DFT results

Compound; Case; Theory; net Bader charge on Cd in the ground state [e]; Shift in the QTAIM atomic charge of Cd from its value in the defect-free crystal [e]
CdTe; Cd vacancy, charge -2, atom: Cd with 4 Te at 2.78 to 2.88 Å, 4.5 Å from the defect; DFT-r2SCAN; 0.58; -0.02